Computed values

We ran r²SCAN on CoSi in P213 (B20 structure, in tension along [111], other stresses relaxed) and found that its volume change (at 30% tensile strain) is 13.4 %.
We ran DD-PBE0 on HSE06 geometries on the Y$_{\mathrm{Zr}}$–Al$_{\mathrm{Si}}$ center in tetragonal ZrSiO$_{4}$ in #141 (charge -1, spin 1/2, about Cs symmetry, nucleus: Si with 4 O at 1.62 to 1.63 Å, 3.51 Å from the atom with the most spin, mean of 2 alike) and found that its net spin on the atom (in its Voronoi cell) is 0.000 electrons.
When rock-salt AlN with 6.25% of the cations replaced by Mg and 2.08% of the N atoms removed for charge neutrality (no applied stress, one SQS realization with cell contents Al$_{45}$Mg$_{3}$N$_{47}$) is calculated with PBEsol (remark: the same calculation in r2SCAN+rVV10 missed its lab check), the energy relative to the wurtzite phase is 145.9 meV per formula unit.
When vacancy-mediated migration of Ga in cubic NbC in #225 (occupying the Nb lattice site, associated with a missing Nb atom) is calculated with r²SCAN, the Bader charge of Ga (in the lowest state) is 1.44 e, the magnetic moment of Ga (in the lowest state) is 0 μB, the relaxation volume (in the lowest state) is -4.0 Å³ and the shortest Ga-C distance (in the lowest state) is 2.13 Å.
We ran r²SCAN on Be migration by the vacancy mechanism in Rh in Fm-3m (on Rh's site, paired with a vacancy of Rh) and found that its Bader charge of Be (in the lowest state) is 1.49 e, its magnetic moment of Be (in the lowest state) is 0 μB, its relaxation volume (in the lowest state) is -8.5 Å³ and its shortest Be-Rh distance (in the lowest state) is 2.63 Å.
We ran a mean-field microkinetic model on RPBE//rev-vdW-DF2 (worse than guessing on published processes) on thermal ALD of NiSi2 on Si-terminated NiSi2(111) from NiCl2, then SiH3Cl (doses: 10 Pa for 2 s then 100 Pa for 10 s, with 5 s purges) (remark: this model missed its lab check; growth may be false or begin too cold, as the functionals may put it too far downhill; growth from the precursor alone may be false; some by-products' volatility is assumed; saturation is unsure, as dense layers rebuild the surface; no growth of NiSi2; not yet steady) and found that its net Ni growth per cycle (300 °C) is 0.00 atoms/nm² and its net Si growth per cycle (300 °C) is 0.00 atoms/nm².
When an N atom (bonded to H and 2 Si, and to Si of the surface) of intact adsorbed SiMe3(NHSiMe3) on buckled-dimer Si$_{0.5}$Ge$_{0.5}$(100)p(2×2) surface without adsorbates (surface concentration Γ = 0.82 nm⁻²) is calculated with r2SCAN ΔSCF on r2SCAN+rVV10 geometries (remark: its lab check passed, but had no case like this; one random arrangement of the alloy), the core-level N 1s binding energy (from the vacuum level of the adsorbate-free surface, calibrated to one measured line) is 404.49 eV.
We ran r2SCAN+rVV10 on polar orthorhombic (Pca21) HfO2 with N on 3.12% of the anion sites and compensating vacancies on 1.56% of the O sites ((001) film at -2% biaxial strain, Hf32O61N2 cell, uniform polarization reversal through the tetragonal structure) (remark: this method missed its lab check; real films switch at far lower fields) and found that its intrinsic coercive field from the path's steepest slope (forward) is 17.5 MV/cm and its intrinsic coercive field from the path's steepest slope (backward) is 14.2 MV/cm.